First-principles data

Task: estimate the r2SCAN on r2SCAN+rVV10 geometries result for an isolated slab with 8 metal-atom layers built from bulk ferroelectric Pca21 ZrO2 in the (011) orientation (slab at +3% equibiaxial strain, polar axis along [001], coverage of 1 OH⁻ (positive face) and 1 H⁺ (negative face) per 40 Å²) (remark: not checked against measurements; sensitive to the arrangement of H).
Answer: electron potential energy in vacuum outside the positive polar surface minus that outside the negative one 1.70 eV

Task: estimate the PBEsol on r2SCAN+rVV10 geometries result for an isolated slab with 6 metal-atom layers built from bulk ferroelectric Pca21 HfO2 in the (001) orientation (c as the polar axis, uptake of 4 H2O per surface plus transfer of 1 H⁺ from the positive to the negative surface, cell area 26 Å²) (remark: not checked against measurements; some molecules are loosely bound and turn easily; sensitive to the arrangement of H).
Answer: electron potential energy in vacuum outside the positive polar surface minus that outside the negative one -0.07 eV

Q: What does HSE06 on r2SCAN+rVV10 geometries give for a free-standing (001) film of 6 cation layers cut from polar orthorhombic (Pca21) Hf0.5Zr0.5O2 (polar axis c, Hf and Zr in alternate planes, with 2 H2O taken up on each face and 1 × (H⁺ taken off on the positive face and H⁺ added on the negative face) per 26 Å² cell) (remark: not checked against measurements; sensitive to the arrangement of H)?
A: The electron potential energy in vacuum outside the positive polar surface minus that outside the negative one is 0.66 eV.